LiBSiO<sub>4</sub> (No. 82)
functional: PBE0@PBE
calculated VBM–CBM gap: 9.3 eV

ScZnInO4 (R3m), +0.5% biaxial strain in the (0001) plane
functional: DFT (PBEsol)
cell parameter a: 3.418 Å
lattice parameter c: 26.31 Å
ρ<sub>calc</sub>: 5.412 g/cm³
average nearest-neighbor distance: 2.033 Å
shortest center-to-vertex distance in the In coordination polyhedron: 2.211 Å
longest In–neighbour distance in the first coordination sphere: 2.240 Å

GaInO<sub>3</sub> (No. 155)
functional: DFT (PBE)
remark: doubtful
hole effective mass m<sub>h</sub>* harmonically averaged over directions: 2.226 m_0

HfMoN2 (P-6m2)
functional: PET-OMAD-S (machine-learned potential)
C<sub>44</sub>: 57.56 GPa
Voigt-Reuss-Hill Poisson ratio ν<sub>VRH</sub>: 0.364
polycrystalline longitudinal sound velocity: 5.747 km/s
polycrystalline shear wave velocity: 2.659 km/s
θ<sub>D</sub>^el: 385.8 K

1T-HfS2 (P-3m1)
functional: PBE+D3(BJ)
bulk modulus B<sub>0</sub>: 40 GPa
expt.: bulk modulus = 31.9 GPa

rock-salt BaS (No. 225), at a pressure of 1.5 GPa
functional: PBEsol+D3
calculated VBM–CBM gap: 2.1 eV
expt.: BaS (rock salt, Fm-3m) at ambient pressure: band gap = 3.78 eV (indirect)

Mg<sub>5</sub>CdTe<sub>6</sub> (No. 5), uniaxially strained by -1% along [010]
functional: DFT-LDA
calculated E<sub>g</sub> (direct): 1.101 eV

ordered Sc<sub>0.75</sub>Al<sub>0.25</sub>N (No. 47), (100) in-plane biaxial strain of -0.75%
functional: HSE03
calculated E<sub>g</sub> (direct): 1.087 eV

Al<sub>2</sub>InP<sub>2</sub>As (No. 44)
functional: PET-OMAD-S (machine-learned potential)
remark: without LO-TO splitting
top zone-centre optical mode: 426 1/cm

ordered CuIn<sub>0.5</sub>Ga<sub>0.5</sub>O<sub>2</sub> (No. 187), uniaxially strained by -0.75% along [0001]
functional: DFT (PBE)
mean atomic volume: 13 Å³ per atom

ordered Ta<sub>0.5</sub>Nb<sub>0.5</sub>P (No. 7)
functional: DFT (PBEsol)
shortest center-to-vertex distance in the Ta coordination polyhedron: 2.516 Å
longest Ta–neighbour distance in the first coordination sphere: 2.521 Å

Al<sub>2</sub>CuNi (No. 123)
functional: DFT (PBE)
C<sub>13</sub>: 121.0 GPa
C<sub>33</sub>: 162.8 GPa
C<sub>44</sub>: 106.2 GPa
Voigt-Reuss-Hill Poisson ratio ν<sub>VRH</sub>: 0.305
polycrystalline longitudinal sound velocity: 6.192 km/s
polycrystalline shear wave velocity: 3.281 km/s

MoSSe (No. 186), (0001) in-plane biaxial strain of +0.8%
functional: PBE+D3(BJ)
cell parameter a: 3.236 Å
lattice parameter c: 12.32 Å
ρ<sub>calc</sub>: 6.152 g/cm³
average nearest-neighbor distance: 2.449 Å
shortest center-to-vertex distance in the Se coordination polyhedron: 2.528 Å
longest Se–neighbour distance in the first coordination sphere: 2.528 Å

SnPbO<sub>2</sub> (No. 119)
functional: B3LYP
remark: doubtful: it includes the strain energy of another functional's geometry
energy relative to the Pmma ordering: 2.621 meV/atom

ordered Cs<sub>0.5</sub>Na<sub>0.5</sub>PbF<sub>3</sub> (No. 146)
functional: HSE06@PBE
calculated VBM–CBM gap: 4.9 eV

TaY<sub>3</sub>O<sub>7</sub> (No. 65)
functional: DFT (PBE)
ρ<sub>calc</sub>: 6.165 g/cm³
average nearest-neighbor distance: 2.105 Å
cell parameter a: 7.413 Å
unit cell dimension b: 10.61 Å
lattice parameter c: 3.832 Å
mean first-shell distance ⟨R⟩ for the Y site: 2.381 Å